Ba2 Sn1 Te5 (Cm) | TM | mean density of states in a window of roughly ±0.2 eV centred on EF 0.079 states/eV per atom
Al4 C1 O4 (Cmc2₁) | LAK (remark: doubtful) | harmonic average of the effective mass of holes over crystal directions 5.443 m₀
Ir1 Pt5 (C2/m), 16 GPa | LDA+SOC | mean density of states in a window of roughly ±0.2 eV centred on EF 1.409 states/eV per atom
Cd1 Mg1 Mn4 S2 Se4 (P1), same cell size and shape as MgCdZn₄S₂Se₄ | HSE06 | max. atomic spin moment ms 4.422 Bohr magnetons
MnCr3Co (I4mm) | r²SCAN (remark: doubtful) | formation energy from the elements 0.15 eV/atom
Ta2 W7 (P3̄m1) | BEEF-vdW (remark: doubtful: it includes the strain energy of another functional's geometry) | formation energy from the elements -0.08 eV/atom
YAl (Cmcm) | TM | calculated bandgap energy 0.00 eV
Hg1 S3 Se2 Zn4 (Imm2), (100) biaxial strain, ε = +2.4% | HSE06 | average volume per atom 23.0 Å³ per atom
Sm6O6TeS2 (P-31m) | HSE06 | net spin moment 2.00 μB/atom
Ag1 Au1 Pd1 Sn1 (Ama2) | PBEsol | average volume per atom 17.3 Å³ per atom
In1 O4 Os1 (P2₁/c) | r²SCAN (remark: doubtful: two programs disagree under PBEsol) | formation energy from the elements -1.36 eV/atom
Ba2 O6 Pb1 Zr1 (C2/m) | PBEsol | conduction-band effective mass 0.37 m₀
B27 TiSi, under +1.5% shear between [010] and [001] | PBEsol | mean density of states in a window of roughly ±0.2 eV centred on EF 0.299 states/eV per atom | energy relative to the unstrained structure 1.009 meV per atom | shear stress 1.482 GPa
Ag2 Al1 Cu1 (P4/mmm) | EAM (force field) (remark: without LO-TO splitting) | highest-frequency Γ mode without LO–TO splitting 273 cm-1
B1 In4 P1 Sb4 (R3m) | r²SCAN-L | mean density of states in a window of roughly ±0.2 eV centred on EF 0.126 states/eV per atom
Al5 B1 In2 N8 (Cm) | r²SCAN+D3(BJ)-ATM (remark: doubtful: it includes the strain energy of another functional's geometry) | formation energy from the elements -1.01 eV/atom
P1 Pd2 (Cmc2₁) | HSE06 | mean density of states in a window of roughly ±0.4 eV centred on EF 0.236 states/eV per atom
MgCu2GeSe4 (I-4) | PET-OMat-S (machine-learned potential) | average volume per atom 23.3 Å³ per atom
C₁₀H₄N₂S₂ (P2₁/c) | r²SCAN+D4 | harmonic average of the effective mass of holes over crystal directions 2.831 m₀
tetragonal perovskite SrSnO₃, (001) biaxial strain, ε = -1.5% | r²SCAN | conduction-band effective mass 0.31 m₀
Al1 Cr1 F6 (Fm3̄m), same cell size and shape as MoAlF₆ | SCAN | net spin moment 0.38 μB/atom
C₅H₅NO₃S (P2₁/c), 6 GPa | rVV10 (remark: doubtful) | harmonic average of the effective mass of holes over crystal directions 4.837 m₀
Cd1 In5 Zn2 (I4/mmm) | r²SCAN | average volume per atom 22.8 Å³ per atom
Nb5W4 (I4/mmm), -1.5% biaxial strain in the (001) plane | PBEsol | average volume per atom 16.3 Å³ per atom
C14H10P4 (P-1) | LDA (remark: doubtful: it includes the strain energy of another functional's geometry) | formation energy from the elements 0.13 eV/atom
Mg1 Mn1 Nb6 (Pm3̄), same cell size and shape as Nb₆MnAl | PBEsol (remark: doubtful) | mean density of states in a window of roughly ±0.2 eV centred on EF 0.640 states/eV per atom
Pd2Cu3In3 (P-62m) | MACE-MPA-0 (machine-learned potential) (remark: doubtful: it relaxed to a cell whose proportions differ from the given one's by over 8%) | bulk elastic modulus 87 GPa
Hf3 O1 Si1 (Cmcm), under +6.75% shear between [100] and [010] | PBEsol | mean density of states in a window of roughly ±0.2 eV centred on EF 0.318 states/eV per atom | energy relative to the unstrained structure 28.94 meV per atom | shear stress 8.892 GPa
ilmenite CdSnO₃ (R3̄), uniaxially strained by +2% along [112̄0] | r²SCAN+D3(BJ)-ATM | energy relative to the unstrained structure 2.909 meV per atom | σ (uniaxial, tension positive) 3.675 GPa
Ag1 O6 V2 (P1̄), 4 GPa | PBEsol | calculated bandgap energy 0.00 eV
Al3 Pd7 (C2/m), (010) biaxial strain, ε = -2.4% | MEAM (force field) | energy relative to the unstrained structure 11.23 meV per atom | mean in-plane stress σ∥ (positive = tensile) -5.790 GPa
As1 Ni1 O6 Pb2 (I4/mmm) | r²SCAN | max. atomic spin moment ms 1.770 Bohr magnetons